Calculated properties

At the LDA level, neutral Ti on the Zr site (4-fold site) in TiZr₂N₂ in C2/m, monoclinic (30-atom supercell, referenced to the pure elements) (remark: doubtful: it includes the strain energy of another functional's geometry) shows a defect formation enthalpy ΔH_f of 0.48 eV.